* In3AsS3 (Cm), +3% uniaxial strain along [001]: DFT (r2SCAN) (remark: without LO-TO splitting) maximum zone-center phonon frequency (no LO-TO splitting) 342 cm^-1